DFT results

* cubic La6AlInC2 (Fm-3m, #225): PBEsol (remark: doubtful: the cell and its end members may not have kept one structure) energy of mixing from La3AlC and La3InC in the Pm-3m structure 0.436 meV/atom